DFT results

[r²SCAN+rVV10] bare Ru(0001) surface, reaction Ru(EtCp)2 → C14H17Ru* + H* (by C-H scission; Ru(EtCp)2 = bis(ethylcyclopentadienyl)ruthenium) at a full inhibitor layer of benzenethiol (bound by PhSH → C6H5S* + ½ H2; 1.9 per nm²), slab cell with a surface area of 1.57 nm² (remark: the inhibitors move aside, over an unknown barrier): qB(reacting Ru, TS) from Bader charge analysis = 0.10 e, qB(reacting C, TS) from Bader charge analysis = -0.25 e, qB(reacting H, TS) from Bader charge analysis = -0.04 e